At the r2SCAN+rVV10 level, a bilayer of GaSe-type GaInS2 (S-Ga-In-S from the bottom) on SnSe2 with its upper layer shifted 5/12 of the cell's long diagonal from AbC CaaC stacking (letters from the bottom, anions uppercase, strained to a common lattice, AbC AbbA reached at 1/3) (remark: not checked against measurements) shows an energy relative to AbC AbbA stacking of 9.29 meV per unit cell, an interlayer spacing between the facing atomic planes of 3.209 Å and an electrostatic potential step (vacuum above minus below) of -320.0 mV.